First-principles data

- CrMn3AgSe5 in R3m: r²SCAN largest site-resolved magnetic moment 4.18 μ_B, magnetisation μ_0M 0.00 T